Simulation summary

Q: What does HSE06 hybrid DFT give for the (010) surface of scandium(III) telluride (Sc₂Te₃) (#11) (slab thickness = 6.1 Å)?
A: The computed E_g^dir is 1.493 eV.